layered hexagonal (held flat) AlN with Ca on 8.33% of the cation sites and Ti on 8.33% of the cation sites (clamped to the wurtzite phase's (0001) plane at -1% biaxial strain, one quasi-random Al40Ca4Ti4N48 cell) was studied in DFT-PBEsol (remark: not checked against measurements), where its ΔE vs. wurtzite film equals 396.1 meV per formula unit. the reaction HCOOH* → COOH* + H* on Mo(110) precovered with 1.1 PhMe per nm² (1.75 nm² cell) was studied in harmonic transition-state theory on optB88-vdW//rev-vdW-DF2 (remark: the same calculation in rev-vdW-DF2 missed its lab check on clean surfaces' barriers; the barrier may be too high, as the path starts above the reactants' lowest state; any barrier to entering the layer is left out), where its log₁₀ of the reaction probability per gas-surface collision at 300 °C, without blocking by the layer equals 0.0.